Computed values

AgNiCo$_{2}$ [P4/mmm] by PBEsol+DMFT => largest lasting magnetic moment of any d shell in the paramagnetic regime 1.487 μB, largest instantaneous d-electron local moment 1.806 μB
RuZr$_{5}$ [P4/mmm], yttrium at the zirconium position (site 3 of 3), on 1 of 20 sublattice sites by PBEsol => density of states N(E) averaged over approximately E$_{F}$ ± 0.4 eV 1.119 states/eV per atom
AlBa$_{2}$ [C2/m] by r²SCAN => mean atomic volume 49.5 Å³ per atom
Sc$_{4}$As$_{2}$SbSe [P2/m] by r²SCAN => unit-cell edge length a 6.864 angstrom, lattice constant b 3.937 angstrom, c-axis lattice parameter 6.838 angstrom, density ρ 5.051 g/cm3, average nearest-neighbor distance 2.755 angstrom, mean separation ⟨d⟩ between antimony and its 6 closest neighbors 2.872 angstrom
ordered CuIn$_{0.5}$Al$_{0.5}$SSe [P1], titanium at the indium position, on 1 of 4 sublattice sites by vdW-DF-C09 => total magnetization of the cell 1 μB, maximum local spin moment 0.988 μB
Fe3Co2Ga3 [R3m], neutral Co-on-Ga antisite (site 3 of 3), 48-atom cell by PBEsol (remark: doubtful) => density of states N(E) averaged over approximately E$_{F}$ ± 0.4 eV 0.876 states/eV per atom, spin polarisation of the electronic states near the Fermi level -7.06 %, total magnetization of the cell 4.537 μB, maximum local spin moment 2.609 μB
Zn$_{5}$Mg$_{2}$Te$_{7}$ [Imm2], copper at the zinc position (site 2 of 3), on 1 of 10 sublattice sites by PET-OMAD-S (machine-learned potential) => ΔE$_{sub}$ 1.06 eV
GaNi$_{2}$V(1 1 0) [P4/mmm], 7.4 Å thick layer by vdW-DF-cx (remark: doubtful: it includes the strain energy of another functional's geometry) => E$_{surf}$ 2.16 J m⁻²